Computed values

hydroxylated (0001) surface of α-Al₂O₃ at a bridging OH coverage of 15.3 nm⁻², band of the bend of OH bonded to two Al (the highest in wavenumber of 3 such; 8 modes per cell) at the reacting site before the step O-H* + HfI4 → O-HfI3* + HI, cell covering 1.4 square nanometres; r²SCAN+rVV10 (remark: such values missed their lab check in r2SCAN+rVV10); harmonic vibrational frequency of the band's lowest mode 876 cm⁻¹; harmonic wavenumber of the highest mode in the band 973 cm⁻¹; harmonic vibrational frequency for an electric field normal to the surface 942 cm⁻¹; harmonic frequency for in-plane polarization 922 cm⁻¹
charge-compensated Y-doped tetragonal HfO₂ (P42/nmc) with Y on 6.25% of cation sites and vacancies on 1.56% of O sites, zero external stress, random alloy modelled by one Hf₃₀Y₂O₆₃ SQS; DFT (r2SCAN) (remark: not checked against measurements; the tetragonal cell is distorted, and is tetragonal only on average); mean electronic dielectric constant 4.66
reduced-density amorphous InGaZnO₄ (ρ = 5.24 g cm⁻³), O atom (bonded to 2 In and 1 Ga; to 3 In and 1 Ga without the defect; 3.12 Å from the defect) at an O vacancy holding one H (charge +1; as H on metal; the missing O was bonded to 1 In, 2 Ga and 1 Zn; nearest metals Ga at 2.0 Å, Ga at 2.0 Å, Zn at 2.1 Å, In at 2.4 Å and Zn at 3.7 Å); DFT (r2SCAN) (remark: not checked against measurements; a learned potential made the glass; the structure isn't a minimum in HSE06; without the cell's charged background, about 0.2 eV higher per unit of positive charge; with the core hole its sign may differ); initial-state O 1s binding energy relative to the average for oxygen in the defect-free film 0.24 eV; initial-state oxygen 1s core-electron binding energy minus that of the same atom without the defect 0.14 eV
amorphous In-Ga-Zn oxide (In:Ga:Zn = 5:1:3), O atom (neighbours Ga at 1.87 Å (which has 4 O), Zn at 2.00 Å (4 O), In at 2.15 Å (5 O), In at 2.43 Å (6 O)), defect-free, quenched sample 2, 1 eV broadening, energy scale calibrated to ZnO's measured peak; r²SCAN with half a core hole (remark: not checked against measurements; a learned potential made the glass); cross section at the 1st of 3 maxima in the O K-edge NEXAFS spectrum 1.26 Mb; oxygen K-edge photoabsorption cross section at peak 2 of 3 1.35 Mb; peak absorption cross section σ_peak at the oxygen K edge (3rd peak out of 3) 0.80 Mb
gas-phase DEA reaction HOCH₂CH₂OH + e⁻ → HOCH₂CH₂O⁻ + H, parent molecule: ethylene glycol; B2GP-PLYP-D3(BJ)//ωB97X-D3(BJ) (remark: not checked against measurements); 0 K thermochemical limit for the reaction 2.15 eV
Ir(CH₂CHCH₂)₂ on Al/Ir-terminated IrAl(110); rev-vdW-DF2 (remark: a bond is so stretched that an adsorbate may be little more than its pieces; some starts fell apart, so it may be short-lived); net Bader charge of the adsorbate -0.94 e; ΔΦ_ads at an area of 1.02 nm² per adsorbate -1.08 eV; upper end of the adsorbate's harmonic vibrational spectrum 3108 cm⁻¹
polar orthorhombic (Pca21) ZrO2 with Ti on 12.5% of the cation sites, stress-free, one quasi-random Zr28Ti4O64 cell, single domain, axis 1 the long one and 3 along the polarization as counted from fluorite; hybrid DFT (HSE06) (remark: not checked against measurements); e33 -3.21 C m⁻²; e31 -5.42 C m⁻²; e32 -3.62 C m⁻²; e15 -0.66 C m⁻²; e24 0.51 C m⁻²
WF₆/α-cristobalite SiO₂(101), single-silanol density 4.9 nm⁻², intact molecule, surface coverage 0.61 nm^-2; RPBE-D3//r²SCAN+rVV10 (remark: the same calculation in r2SCAN+rVV10 missed its lab check); ΔE_ads (negative means binding) -0.31 eV
HCl adspecies on the Al termination of Al₃Ti(110); detailed balance with unit sticking on rev-vdW-DF2 (remark: this method missed its lab check on binding energies); log₁₀ of the desorption rate coefficient in s⁻¹ at 200 °C 11.3; log₁₀ of the desorption rate coefficient in s⁻¹ at 300 °C 11.6; log₁₀ of the desorption rate coefficient in s⁻¹ at 400 °C 11.8
the gas-phase reaction [InHMe2]2 → 2 InHMe2; ωB97M(2)//PBE0-D3(BJ) (remark: not checked against measurements); ΔH_diss(298 K) 98.3 kJ/mol
alpha-AlF3 (space group R-3c), C on F's site; DD-RSH-CAM; C–F nearest-neighbour bond length for charge +3 1.23 Å; off-centre displacement of the C atom at charge +3 1.78 Å; C–F nearest-neighbour bond length for charge +2 1.36 Å; off-centre displacement of the C atom at charge +2 1.61 Å; C–F nearest-neighbour bond length for charge +1 1.31 Å; off-centre displacement of the C atom at charge +1 0.62 Å
zinc-blende Si₀.₅Ge₀.₅, chromium substitutional on silicon (CrSi), atomically ordered alloy, global-minimum geometry for each charge state q; hybrid DFT (HSE06) (remark: not checked against measurements); Ω_rel at q = 0 5.6 Å^3; dE_f/dε for biaxial strain in the (001) plane, tension positive, q = 0 -39 meV/%; ∂E_form/∂ε for [110] uniaxial loading with free lateral relaxation, tensile strain positive, charge 0 -19 meV/%
gas-phase reaction TiBr4 + H2 → TiHBr3 + HBr; r²SCAN-D4//PBE0-D3(BJ) (remark: not checked against measurements; the saddle lies below the separated products); one-step activation enthalpy at 298 K relative to the separated reactants 174.1 kJ/mol
beta-Ga2O3 (space group C2/m), Cr on Ga's site, charge +2, spin 1/2, on the Ga site with 4 O at a mean 1.84 Å, about Cs symmetry; hybrid DFT (HSE06); net spin magnetization summed over all Cr sites 1.00 electrons; net spin magnetization summed over all Ga sites 0.02 electrons; net spin magnetization summed over all O sites -0.02 electrons
bare W(110), SiH2I2 adsorbed on a full inhibitor layer of aniline (bound by aniline → C6H6N* + ½ H2; 2.0 per nm²), 1.48 nm² cell; r²SCAN+rVV10 (remark: not checked against measurements); adsorption energy for molecular (undissociated) adsorption, negative if favorable -3.26 eV
isolated Cl⁰–Ga⁰ atom pair, head-on impact, CM-frame energies, lowest electronic state obtained; scalar-relativistic MP2 (remark: not checked against measurements); distance of closest approach r_0 at E = 1 eV 1.589 Å; distance of closest approach r_0 at E = 3 eV 1.532 Å; distance of closest approach r_0 at E = 10 eV 1.401 Å; distance of closest approach r_0 at E = 30 eV 1.209 Å; distance of closest approach r_0 at E = 100 eV 0.940 Å; distance of closest approach r_0 at E = 300 eV 0.709 Å
distorted form of the adsorbate-free c-TaN(100) surface, C atom (bonded to 3 H and Si) of intact adsorbed SiMe2(NMe2)2, coverage 0.65 × 10¹⁴ cm⁻²; r²SCAN ΔSCF on r²SCAN+rVV10 geometries (remark: not checked against measurements; the thin slab distorts; the surface is metastable, as it has a lower form; partly dissociated, with a bond stretched by over 18%; the slab is probably too thin, so it may be 0.4 eV off; the hole is probably overscreened in this small cell); C 1s core-level shift (CLS) referenced to C with 3 H and one Si as neighbors in the free SiMe2(NMe2)2 molecule, with the adsorbate-free substrate's work function added -0.89 eV; final-state (screening) part of the C 1s shift (relative to C bonded to 3 H and Si in gaseous SiMe2(NMe2)2, after adding the adsorbate-free surface's work function) -1.68 eV
ferroelectric orthorhombic HfO₂, nitrogen-titanium pair (NO–TiHf), most favourable atomic arrangement for each defect charge; hybrid DFT (HSE06) (remark: its two charges lie on unlike sites or axes; not checked against measurements); (+1/-1) charge transition level above the VBM at -1.5% hydrostatic volume change 2.130 eV; (+1/-1) charge transition level above the VBM at +1.5% hydrostatic volume change 2.132 eV; defect level E(+1/-1) − E_v, (001) biaxial strain of -2% 2.129 eV; defect level E(+1/-1) − E_v, (001) biaxial strain of +2% 2.099 eV; ε(+1/-1) − E_VBM under [100] uniaxial stress at -1% strain 2.145 eV; ε(+1/-1) − E_VBM under [100] uniaxial stress at +1% strain 2.116 eV
polar Pca2₁ phase of ZrO₂ with 3.12 cat.% Ga and F on 1.56% of anion sites, zero external stress, random alloy modelled by one Zr₃₁GaO₆₃F SQS; r²SCAN+rVV10 (remark: not checked against measurements); lattice parameter a 5.274 Å; b 5.056 Å; unit-cell edge c 5.079 Å
gas-phase reaction Al(CH3CH(CH2)CH3)2F → Al(CH3CH(CH2)CH3)(CH3CHCH2)F + CH3; ωB97M(2)//PBE0-D3(BJ) (remark: not checked against measurements); enthalpy of reaction at 298 K 335.8 kJ/mol
gas-phase electron-impact dissociative ionization YH + e⁻ → Y⁺ + H + 2e⁻; PBE0-D3(BJ)//ωB97X-D3(BJ) (remark: not checked against measurements; a ground state's spin is unsure); 0 K thermochemical limit for the reaction 8.88 eV
reaction Ru(Me-amd)2(CO)2* + O* → Ru(Me-amd)(CO)2* + CH3NC(CH3)(O)NCH3* on Ru(10-11), Me-amd: N,N'-dimethylacetamidinate; rev-vdW-DF2 (remark: this method missed its lab check; the saddle is only one stage's, and another may be higher; DFT didn't follow the whole path); activation energy relative to the separately adsorbed reactants 1.82 eV
one Sb atom on free-standing monolayer h-BN with a four-atom hole (one N and its three neighbours) whose 6 rim atoms are replaced by O, at the transition state for passing through; r²SCAN+rVV10; energy cost of deforming the sheet 0.52 eV
binding of the C₂H₄NO₂⁻ anion to [Mn(H₂O)₆]²⁺ yielding [Mn(C₂H₄NO₂)(H₂O)₄]⁺ + 2 H₂O in water, ligand, in any protonation state: glycinate; r²SCAN-D4/SMD//B3LYP-D4 with no outer waters (remark: the same calculation in ωB97M-V/SMD missed its lab check; the method's mean absolute error on like measurements is 8.8 log units); log10 K_assoc at T = 25 °C 10.7